Ni2Al3 [P-3m1], boron trapped by the aluminum vacancy, energetically most favorable Al site / r2SCAN meta-GGA (remark: not checked against measurements; the lowest interstitial has a host atom off its site, which may take a high barrier to reach; in the undisturbed crystal it would dissolve less, bind to vacancies more strongly and perhaps move faster) / log10 of the vacancy concentration per host atom required to trap 50% of the B at 100 °C -38.4 / log10 of the vacancy concentration per host atom required to trap 50% of the B at 400 °C -21.3 / log10 of the vacancy concentration per host atom required to trap 50% of the B at 800 °C -13.3
CoSi [P213], B trapped at a vacancy of Co / r2SCAN meta-GGA (remark: not checked against measurements) / log10 of the vacancy concentration per host atom required to trap 50% of the B at 100 °C -7.4 / log10 of the vacancy concentration per host atom required to trap 50% of the B at 400 °C -4.7 / log10 of the vacancy concentration per host atom required to trap 50% of the B at 800 °C -3.5